DFT results

When a v_Bi× center (site 1 of 3) in monoclinic RhAu₂Bi₄ intermetallic [C2/m] (vs. pure elements, 28 atoms/cell) is calculated with HSE06 (remark: doubtful: it includes the strain energy of another functional's geometry), the energy of formation is 1.66 eV. We ran vdW-DF-C09 on a Ge_Sn× center (site 3 of 3) in monoclinic GeSnTe₂ [C2] (vs. pure elements, 36 atoms/cell) (remark: doubtful: it includes the strain energy of another functional's geometry) and found that its energy of formation is 0.50 eV. When a v_Pt× center in rhombohedral La₂PtAl₃ intermetallic [R3̄m] (vs. pure elements, 24 atoms/cell) is calculated with rMS-RPBEl (remark: doubtful: it includes the strain energy of another functional's geometry), the energy of formation is 3.07 eV. When a v_Cu× center (site 1 of 5) in monoclinic AgCu₇ intermetallic [P2/m] (32-site supercell, μ_Cu at the Cu-rich limit) is calculated with PBEsol, the energy of formation is 1.32 eV. When a Sb_As× center (site 5 of 5) in monoclinic Al₅As₅InSb [Cm] (vs. pure elements, 36 atoms/cell) is calculated with PET-OMat-S (machine-learned potential), the energy of formation is 0.69 eV. We ran SevenNet-l3i5 (machine-learned potential) on a v_O× center in orthorhombic NO₂Zr₆ [Pnnm] (vs. pure elements, 36 atoms/cell) and found that its energy of formation is 5.11 eV. When a v_O× center (site 2 of 3) in orthorhombic barium strontium aluminum oxide (BaSrAl₄O₈) [Imm2] (vs. pure elements, 28 atoms/cell) is calculated with TM (remark: doubtful: it includes the strain energy of another functional's geometry), the energy of formation is 6.04 eV. We ran MS1 on an As_Sb× center (site 1 of 2) in orthorhombic AsGa₂In₂Sb₃ [Amm2] (vs. pure elements, 32 atoms/cell) (remark: doubtful: it includes the strain energy of another functional's geometry) and found that its energy of formation is -0.33 eV. When a Mg_Sc× center (14-fold site) in tetragonal MgSc₃Au₂ intermetallic [P4/mmm] (vs. pure elements, 54 atoms/cell) is calculated with SevenNet-0 (machine-learned potential), the energy of formation is 0.59 eV. When a neutral Ba-on-K antisite in K2BaCuN6O12 [Fmmm] (44-atom cell, from the pure elements) is calculated with PBEsol, the energy of formation is -2.10 eV. When a neutral N interstitial in Nb7Mo5 [Cmmm] (24-atom cell, Mo-rich) is calculated with r²SCAN+rVV10, the energy of formation is -2.01 eV. When a v_O× center in orthorhombic scandium copper oxide (Sc₃CuO) [Cmcm] (vs. pure elements, 30 atoms/cell) is calculated with MACE-MPA-0 (machine-learned potential), the energy of formation is 6.66 eV. We ran HSE06 on a neutral C vacancy (site 2 of 4) in TaNb6MoC4 [P3m1] (48-atom cell, from the pure elements) (remark: doubtful: it includes the strain energy of another functional's geometry) and found that its energy of formation is 3.54 eV. When a v_O× center (site 2 of 4) in monoclinic LaNaNiO₆W [P2₁/m] (vs. pure elements, 40 atoms/cell) is calculated with HSE06 (remark: doubtful: it includes the strain energy of another functional's geometry), the energy of formation is 5.68 eV. When a v_Al× center in hexagonal UPd₂Al₃ intermetallic [P6/mmm] (vs. pure elements, 36 atoms/cell) is calculated with BEEF-vdW (remark: not the ground state; doubtful: it includes the strain energy of another functional's geometry), the energy of formation is 2.06 eV. When a neutral Fe-on-Rh antisite in Nb6FeRh [Pm-3] (32-atom cell, from the pure elements) is calculated with r²SCAN, the energy of formation is 1.66 eV. We ran r²SCAN on a v_La× center in orthorhombic lanthanum ruthenium nitride (La₂RuN₃) [Immm] (vs. pure elements, 30 atoms/cell) and found that its energy of formation is 7.19 eV. We ran r²SCAN on a Va_Ta× center (site 2 of 2) in trigonal vanadium tantalum niobium carbide (VTaNbC₃) [P3m1] (vs. pure elements, 48 atoms/cell) and found that its energy of formation is 3.90 eV. When a neutral Ga vacancy (site 1 of 4) in Ga2Al2As3Sb [Cm] (48-atom cell, from the pure elements) is calculated with LDA (remark: doubtful: it includes the strain energy of another functional's geometry), the energy of formation is 3.52 eV. We ran PET-MAD-S 1.6 (machine-learned potential) on a Pb_Sn× center (site 1 of 3) in monoclinic Pb₄S₅Se₂Sn₃ [Cm] (vs. pure elements, 42 atoms/cell) and found that its energy of formation is -0.60 eV. When a v_Ag× center (site 6 of 7) in monoclinic Pt₅Ag₇ intermetallic [Pm] (36-site supercell, μ_Ag at the Ag-rich limit) is calculated with PET-OMat-S (machine-learned potential), the energy of formation is 1.07 eV. When a neutral La vacancy in RbK2LaBr6 [R3] (40-atom cell, from the pure elements) is calculated with AM05 (remark: doubtful: it includes the strain energy of another functional's geometry), the energy of formation is 10.86 eV. When a Ta_Pt× center (site 4 of 4) in tetragonal Ta₂Pt₉In intermetallic [P4/mmm] (vs. pure elements, 24 atoms/cell) is calculated with HSE06 (remark: doubtful: it includes the strain energy of another functional's geometry), the energy of formation is 0.60 eV. When a Sr_Ba× center in cubic BaCoO₆SrW [F4̄3m] (vs. pure elements, 40 atoms/cell) is calculated with r²SCAN (remark: not the ground state; doubtful: the cells may be in different spin or electronic states, so their differences needn't come from the stated change), the energy of formation is -1.29 eV.